HSE06 hybrid DFT predicts that orthorhombic NiPdCaP$_{2}$ (space group F222, no. 22) has a volume per atom of 15.4 A^3/atom.
HSE06 hybrid DFT predicts that tetragonal ordered Hf$_{1.5}$Ti$_{0.5}$CN (space group P4mm, no. 99) has a volume per atom of 11.5 A^3/atom.
r2SCAN+D3(BJ)-ATM gives monoclinic In$_{2}$ZnCu$_{2}$S$_{5}$ (space group Cm, no. 8) a volume per atom of 20.6 A^3/atom.
SevenNet-l3i5+D3(BJ) (machine-learned potential) predicts that BaTiV2O8 (space group C2/m) has a volume per atom of 15.6 A^3/atom.